Simulation summary

crystal	system	functional	remark	final kinetic energy of the scattered Cl atom [eV]	percentage of initial kinetic energy retained by the reflected chlorine [%]	θf (scattered Cl, from normal) [degrees]	θ_scat of reflected Cl (measured from the incident direction) [degrees]
free sheet of graphene	one impact of a neutral 25 eV Cl atom, incident along the normal, on a line that passes 1.10 Å from C at the top and 1.11 Å from C at the top, slab at 0 K	r²SCAN molecular dynamics	not checked against measurements; one trajectory, not a mean	1.33	5.3	26	154